DFT results

| compound | space group | case | theory | result |
|---|---|---|---|---|
| CdHg3SeTe3 | Pmm2 | neutral Hg-on-Cd antisite, 32-atom cell, from the pure elements | PBEsol | formation energy 0.41 eV |
| 1T-hafnium diselenide | - | nanosheet, 4-layer stack | rSCAN | electron affinity 5.14 eV |